First-principles data

| compound | space group | system | method | theoretical band gap [eV] |
|---|---|---|---|---|
| Ga5AlN6 | P31m | -0.75% biaxial strain in the (0001) plane | PBEsol | 2.08 |